First-principles data

r2SCAN run on Fd-3m Si with [Mg_Si] = 1.5×10²¹ cm⁻³ (3.12% of lattice sites), regular array of uncharged dopant atoms, r2SCAN-optimized cell of the undoped host, site point group -43m (remark: not checked against measurements) finished: average first-shell distance around magnesium = 2.550 angstrom, displacement of the Mg atom from its ideal lattice site = 0.00 angstrom, avg. NN bond length of the replaced host atom (undoped) = 2.357 angstrom
r2SCAN run on magnesium-doped AlAs (F-43m) with a dopant concentration of 6.8×10²⁰ atoms/cm³ (3.12% of the aluminum replaced), regular array of uncharged dopant atoms, r2SCAN-optimized cell of the undoped host, site point group -43m (remark: not checked against measurements) finished: average first-shell distance around magnesium = 2.555 angstrom, displacement of the Mg atom from its ideal lattice site = 0.00 angstrom, avg. NN bond length of the replaced host atom (undoped) = 2.459 angstrom